Calculated properties

Si at the Σ13 (510)[001] symmetric tilt grain boundary in fcc Al, one solute atom per 1.22 nm² by GGA-PBEsol (remark: the same calculation in r2SCAN missed its lab check) -> minimum segregation energy over all sites, relative to a substitutional site in bulk Al (negative if bound) -0.36 eV